First-principles data

the intermediate in the aqueous cleavage of the Sc-N bond of Sc(OH)2(H2O)-NHSc(OH)2(H2O) (a cluster model of ScN) by H2O2 (keeping its O-O bond) (3 further explicit waters, etchant at 1 mol/L, a path on which the metal first binds the new group; at this point: with the bond whole and a new group other than water on the metal) was studied in B3LYP-D4/C-PCM, where its Sc-N distance (bond to the leaving group) equals 2.179 Å.